Task: estimate the HISS result for V_O near the a-Al$_{2}$O$_{3}$/β-Ga$_{2}$O$_{3}$($\bar{2}$01) interface (site in the amorphous Al$_{2}$O$_{3}$ film, 1.1 Å off interface 1, CN = 3 (Al)) (remark: one site in one model; shallow levels aren't counted; a lower structure may be missing).
Answer: ground-state charge q at the p-type limit (E$_{F}$ = VBM) of β-Ga$_{2}$O$_{3}$ 2 e and stable charge state at E$_{F}$ = CBM of β-Ga$_{2}$O$_{3}$ 0.00 e